{"compound": "TaNb3Au6", "space_group": "Amm2", "method": "DFT (r2SCAN)", "mean distance from Ta to its 12 nearest neighbours [Å]": 2.893}
{"compound": "Ge3La2S6", "space_group": "R3m", "method": "DFT (r2SCAN)", "density of states within about 0.4 eV of the Fermi level [states/eV per atom]": 0.258}
{"compound": "Sr2Pt2In", "space_group": "Immm, #71", "method": "DFT (PBEsol)", "phonon-limited resistivity at 300 K [μΩ cm]": 23.7}
{"compound": "Sn3Pt2S8Se2", "space_group": "P3m1, #156", "method": "r2SCAN+D3(BJ)", "hole mass (harmonic mean over directions) [m_e]": 1.718}